First-principles data

According to r2SCAN+rVV10, La6P5Se (space group C2/m) has a NN La–P separation of 2.96 angstrom and a NN La–Se separation of 3.09 angstrom.

According to r2SCAN+rVV10, Rb3RuCl7 (space group P4/mbm) has a NN Ru–Cl separation of 2.32 angstrom and a NN Rb–Cl separation of 3.29 angstrom.

At the r2SCAN level, La2Pd2Ag3 (space group C2/m) shows a closest Pd–Pd contact distance of 2.73 angstrom, a NN Pd–Ag separation of 2.80 angstrom and a NN La–Pd separation of 2.86 angstrom.

At the r2SCAN level, BaSr2CaPd (space group P4/mmm) shows a NN Ca–Pd separation of 2.94 angstrom, a NN Sr–Pd separation of 3.06 angstrom and a NN Ba–Sr separation of 4.25 angstrom.

According to r2SCAN, CaAl4S7 (space group Pmn21) has a NN Al–S separation of 2.20 angstrom and a NN Ca–S separation of 2.81 angstrom.

According to r2SCAN, Pd5P (space group C2/m) has a NN Pd–P separation of 2.27 angstrom.

At the r2SCAN level, Ni7AsP2 (space group I4/mmm) shows a NN Ni–P separation of 2.21 angstrom, a NN Ni–As separation of 2.52 angstrom and a closest Ni–Ni contact distance of 2.52 angstrom.

At the r2SCAN level, Cu6AgAu5 (space group Cmmm) shows a NN Cu–Au separation of 2.68 angstrom and a NN Cu–Ag separation of 2.69 angstrom.